Computed values

r²SCAN+rVV10 predicts that luzonite-type Ga0.75Al0.25As has a density of 4.93 g/cm³, an energy above competing phases of 3 meV/atom and a cohesive energy of 3.61 eV/atom. r²SCAN+rVV10 gives Li2BeS2 (P-4m2, tetragonal) a density of 1.99 g/cm³, an energy above competing phases of 128 meV/atom and a cohesive energy of 3.93 eV/atom. RPBE predicts that ZrGeSb(001) surface (P4/nmm, tetragonal) has a barrier to splitting gaseous H2 in RPBE of 1.25 eV, a transition-state energy for splitting H2 in RPBE of 1.25 eV and an energy of H2's fragments side by side in RPBE of 0.26 eV. r²SCAN+rVV10 predicts that Ag2IBr (I41/amd) has a net moment of 0.00 μB/atom. PBE predicts that BaAuSb(10-12) surface (P6_3/mmc, hexagonal) has a surface energy of 0.49 J/m2. BEEF-vdW predicts that Ti7N8 (Fm-3m, cubic) (compare: mixture) has a formation energy in BEEF-vdW of -1.521 eV per atom, a spread of the formation energy over BEEF-vdW's ensemble of 0.224 eV per atom, a spread of the energy above the mixture of its competing phases of 32 meV per atom and a share of the ensemble in which it lies below the mixture of its competing phases of 30 %. VASP (PBEsol with hybrid band edges) predicts that a crystal of CuI grown at anion share 0.6 and a temperature of 350 °C, with zinc doping of 10^19.5 per cm³ has a log10 of the holes per cm³ of 18.90 and an acceptor level of 0.150 eV. PBEsol predicts that ScZrF7 (P42nm) has a volume of 13.8 Å³/atom. G0W0 from r²SCAN gives PbPtF6 (R-3) a calculated band gap by G0W0 of 5.27 eV. r2SCAN gives YTa5Ru4 (P4/mmm) a volume of 17.1 Å³/atom. VASP (HSE06 single points, Freysoldt) gives an isolated Sn impurity in HfO2 at Δμ(O) = −1 eV a depth of the first electron of 0.770 eV, an optical depth of the first electron of 1.93 eV and a binding energy of 0.000 eV. r²SCAN+rVV10 gives Tl3TaSe4 (I-43m) a volume of 30.5 Å³/atom. r2SCAN gives LiCdPO4 (Pnma, orthorhombic) an energy of formation of -2.25 eV/atom. DD-r²SCANH with spin-orbit coupling gives PbHfO4 (Cmmm) a calculated band gap of 3.19 eV. RPBE adsorption energies and vibrations in a desorption rate by detailed balance predicts that Pt/Ir(111) at +2% strain, 110 °C has a desorption temperature of 307 K. HSE (33% exact exchange) defect and phase energies in mass action predicts that MgTe, doped with 10^16.5 cm⁻³ Na, grown at 325 °C with anion share 1 has a log10 of the solubility per cm³ of 16.14 and a supersaturation of 0.0278 eV.